First-principles data

ThTi2O6 (C2/c, no. 15), +1% strain applied along the [010] axis
functional: r2SCAN
lowest optical phonon at the zone centre (negative if imaginary): 72.57 cm⁻¹
mean electronic relative permittivity: 5.236
long-wavelength refractive index (mean over directions): 2.288